First-principles data

[DFT-PBEsol] CsRb2InBr3Cl (Pm), +0.8% biaxial strain in the (001) plane: one-third of the trace of the high-frequency dielectric tensor = 3.080, polarization-averaged long-wavelength refractive index = 1.755
[AM05] NaK2TlBr4 (Cmmm): one-third of the trace of the high-frequency dielectric tensor = 3.129, polarization-averaged long-wavelength refractive index = 1.769
[DFT-PBEsol] Cs2TiBr5I (I4mm), +1% biaxial strain in the (110) plane, other dimensions held (remark: doubtful): one-third of the trace of the high-frequency dielectric tensor = 4.327, polarization-averaged long-wavelength refractive index = 2.080
[DFT-PBEsol] Mg2CdZnTe3Se (Pmm2) (remark: doubtful): one-third of the trace of the high-frequency dielectric tensor = 6.979, polarization-averaged long-wavelength refractive index = 2.642
[DFT-PBEsol] RbHgBiCl6 (P312): one-third of the trace of the high-frequency dielectric tensor = 3.265, polarization-averaged long-wavelength refractive index = 1.807, birefringence (ne − no) = -0.212
[DFT (LDA)] Ba2AsCl (R-3m), on the lattice of Ba2PCl (remark: doubtful): one-third of the trace of the high-frequency dielectric tensor = 7.513, polarization-averaged long-wavelength refractive index = 2.741
[r2SCAN+D3(BJ)] MgCdZn2S4 (I-42m), +0.75% uniaxial strain along [110]: one-third of the trace of the high-frequency dielectric tensor = 4.972, polarization-averaged long-wavelength refractive index = 2.230
[PBEsol+D3(BJ)] barium indium oxide (I-42m): one-third of the trace of the high-frequency dielectric tensor = 4.616, polarization-averaged long-wavelength refractive index = 2.148, birefringence (ne − no) = -0.040